First-principles data

At the PBEsol on r²SCAN geometries level, K at an Ti site in a-Ti38B25N37 (mean over sites) (remark: not checked against measurements; a learned potential made the glass; only 1 site gave a value; sites were chosen for an easy hop of the host's atom) shows a migration barrier into a neighboring Ti vacancy of 0.15 eV.